DFT results

| Compound | System | Method | Remark | Result |
|---|---|---|---|---|
| amorphous In-Ga-Zn oxide (In:Ga:Zn = 1:4:1) | Ga atom (bonded to 4 O; 3.33 Å from the defect) at an O vacancy holding one H (charge +1; as H on metal; the missing O was bonded to 2 Ga and 1 Zn; nearest metals Zn at 1.6 Å, Ga at 1.7 Å, Ga at 3.1 Å, Ga at 3.1 Å and Ga at 3.3 Å) | LAK on r2SCAN geometries | such values missed their lab check; a learned potential made the glass | nuclear quadrupole coupling constant C_Q of ⁷¹Ga -25.4 MHz |
| amorphous In-Ga-O with In:Ga = 1:5 | Ga atom (bonded to 4 O; 3.68 Å from the defect) at an O vacancy holding one H (charge +1; as H on metal; the missing O was bonded to 1 In and 2 Ga; nearest metals Ga at 1.9 Å, Ga at 2.1 Å, In at 2.2 Å, Ga at 3.6 Å and Ga at 3.6 Å) | HSE06 on r2SCAN geometries | such values missed their lab check; a learned potential made the glass | nuclear quadrupole coupling constant C_Q of ⁷¹Ga 13.1 MHz |
| amorphous Ga-Zn-O with Ga:Zn = 5:1 | Ga atom (bonded to 4 O; 3.96 Å from the defect) at interstitial H (charge -1; as H on metal; nearest metals Ga at 1.5 Å, Zn at 2.0 Å, Ga at 3.0 Å, Ga at 3.3 Å and Ga at 3.3 Å) | r²SCAN | such values missed their lab check; a learned potential made the glass; usually not the lowest form at this charge; includes a lasting rearrangement of the glass | nuclear quadrupole coupling constant C_Q of ⁷¹Ga 16.2 MHz; asymmetry ηQ of the quadrupole coupling tensor 0.07 |
| amorphous In-Ga-Zn oxide (In:Ga:Zn = 1:3:6) | Ga atom (bonded to 4 O; 3.40 Å from the defect) at an O vacancy holding one H (charge -1; as H on metal; the missing O was bonded to 2 Ga and 2 Zn; nearest metals Zn at 1.8 Å, Zn at 2.2 Å, Ga at 2.7 Å, Ga at 3.1 Å and Ga at 3.4 Å) | r²SCAN | such values missed their lab check; a learned potential made the glass; it may ionize in a larger cell; metals trap two of the electrons, and in HSE06 such forms are almost never as stable as charge +1 | nuclear quadrupole coupling constant C_Q of ⁷¹Ga -20.7 MHz; asymmetry ηQ of the quadrupole coupling tensor 0.32 |
| amorphous InGaZnO4 (a-InGaZnO4) | Ga atom (bonded to 4 O; to 5 O without the defect; 2.36 Å from the defect) at an O vacancy (charge +2; the missing O was bonded to 2 In and 2 Ga; nearest metals In at 2.2 Å, Ga at 2.3 Å, Ga at 2.4 Å, In at 2.7 Å and Ga at 3.3 Å) | LAK on r2SCAN geometries | such values missed their lab check; a learned potential made the glass | nuclear quadrupole coupling constant C_Q of ⁷¹Ga 9.4 MHz |
| amorphous In-Ga-O with In:Ga = 1:2 | Ga atom (bonded to 5 O; 3.07 Å from the defect) at interstitial H (charge +1; as a hydroxyl; nearest metals Ga at 2.4 Å, Ga at 2.4 Å, Ga at 3.0 Å, Ga at 3.1 Å and In at 3.4 Å) | LAK on r2SCAN geometries | such values missed their lab check; a learned potential made the glass | nuclear quadrupole coupling constant C_Q of ⁷¹Ga -24.8 MHz |
| amorphous Ga-Zn-O with Ga:Zn = 1:1 | Ga atom (bonded to 4 O; 2.56 Å from the defect) at an O vacancy holding two H (charge +2; as one H on metal and a hydroxyl; the missing O was bonded to 2 Ga and 1 Zn; nearest metals Ga at 1.9 Å, Ga at 1.9 Å, Ga at 3.5 Å, Zn at 3.8 Å and Ga at 3.8 Å) | LAK on r2SCAN geometries | such values missed their lab check; a learned potential made the glass; includes a lasting rearrangement of the glass | nuclear quadrupole coupling constant C_Q of ⁷¹Ga -27.6 MHz |
| amorphous In-Ga-O with In:Ga = 1:1 | Ga atom (bonded to 5 O; 3.89 Å from the defect) at interstitial H (charge +1; as a hydroxyl; nearest metals Ga at 2.4 Å, Ga at 2.5 Å, In at 2.6 Å, In at 2.6 Å and In at 2.7 Å) | LAK on r2SCAN geometries | such values missed their lab check; a learned potential made the glass | nuclear quadrupole coupling constant C_Q of ⁷¹Ga -13.8 MHz |
| In-Ga-Zn oxide (amorphous, 1:3:2 metal atomic ratio) | Ga atom (bonded to 4 O at 1.83 to 1.86 Å), defect-free quenched configuration #8 | r²SCAN | such values missed their lab check; a learned potential made the glass | nuclear quadrupole coupling constant C_Q of ⁷¹Ga 10.6 MHz; asymmetry ηQ of the quadrupole coupling tensor 0.77 |
| In-Ga-Zn oxide (amorphous, 3:1:1 metal atomic ratio) | Ga atom (neighbours O at 1.87, 1.96, 2.03 and 2.04 Å; H at 1.58 Å; nearest metal Zn at 2.93 Å; 1.58 Å from the defect) at an O vacancy holding two H (charge +2; as one H on metal and a hydroxyl; the missing O was bonded to 1 In and 2 Ga; nearest metals Ga at 1.9 Å, Ga at 2.2 Å, In at 2.8 Å, In at 3.4 Å and In at 3.5 Å) | HSE06 on r2SCAN geometries | such values missed their lab check; a learned potential made the glass | nuclear quadrupole coupling constant C_Q of ⁷¹Ga -29.9 MHz; asymmetry ηQ of the quadrupole coupling tensor 0.38 |
| amorphous Ga-Zn-O with Ga:Zn = 2:1 | Ga atom (bonded to 4 O; 3.21 Å from the defect) at an O vacancy with one H 3.0 Å away (charge -1; as H on metal; the missing O was bonded to 2 Ga and 2 Zn; the metals nearest to the vacant site are Ga at 1.1 Å, Ga at 1.7 Å, Zn at 2.5 Å, Ga at 3.2 Å and Zn at 3.4 Å) | LAK on r2SCAN geometries | such values missed their lab check; a learned potential made the glass; metals trap two of the electrons; includes a lasting rearrangement of the glass | nuclear quadrupole coupling constant C_Q of ⁷¹Ga 14.5 MHz |
| amorphous Ga-Zn-O with Ga:Zn = 1:2 | Ga atom (bonded to 4 O; 2.56 Å from the defect) at interstitial H (charge -1; as a hydroxyl; nearest metals Zn at 2.4 Å, Ga at 2.6 Å, Zn at 2.6 Å, Ga at 2.6 Å and Zn at 3.0 Å) | HSE06 on r2SCAN geometries | such values missed their lab check; a learned potential made the glass; metals trap two of the electrons, and in HSE06 such forms are almost never as stable as charge +1 | nuclear quadrupole coupling constant C_Q of ⁷¹Ga 17.9 MHz |